Calculated properties

According to HSE06, a 2D form of germanium carbide (parallel bilayer, C-on-C stacking) has an ionization potential (IP) of 5.12 eV. According to rSCAN, a sheet of Ga2SeS (two layers, parallel, S over Ga) (remark: doubtful) has an ionization potential (IP) of 5.79 eV. At the r²SCAN level, a 2D form of GeBi2Te4 (remark: doubtful) shows an ionization potential (IP) of 4.76 eV. At the PBE+D3(BJ) level, a sheet of Bi2Se2Te (two layers, turned 180°, Se over Te) shows an ionization potential (IP) of 5.48 eV.